According to DFT-HSE06, the (Al_{La}–Ge_{La}) defect complex in hexagonal La2O3 (global-minimum configuration found for each charge state) (remark: depends on the cell's size; an unsure charge correction; its two charges lie on unlike sites or axes; not checked against measurements) has a pressure coefficient of the energy separation from the VBM up to the (-1/-3) level of 60 meV/GPa and a pressure coefficient of the energy separation from the (-1/-3) level up to the CBM of -55 meV/GPa.